Calculated properties

| Formula | Space group | Case | Functional | Result |
|---|---|---|---|---|
| Sr2HfTiO6 | Amm2 | -3% uniaxial strain along [010], other dimensions held | DFT (PBE) | average nearest-neighbor distance 2.086 Å; minimum distance from O to its nearest neighbors 1.862 Å; longest O bond length in the first coordination shell 2.081 Å |
| Ti<sub>3</sub>CuAl<sub>2</sub> | #10 | +6.75% shear strain between [001] and [010] | DFT (PBEsol) | average nearest-neighbor distance 2.678 Å; minimum distance from Cu to its nearest neighbors 2.639 Å; longest Cu bond length in the first coordination shell 2.870 Å |
| Mo3VSe8 | Pmm2 | +1.5% shear strain between [001] and [010] | r²SCAN+D3(BJ) | average nearest-neighbor distance 2.505 Å; minimum distance from Se to its nearest neighbors 2.470 Å; longest Se bond length in the first coordination shell 2.529 Å |
| Fe<sub>3</sub>AlO<sub>6</sub> | #146 | +1.6% uniaxial strain along [0001], other dimensions held | DFT (PBE) | average nearest-neighbor distance 1.920 Å; minimum distance from Al to its nearest neighbors 1.894 Å; longest Al bond length in the first coordination shell 1.990 Å |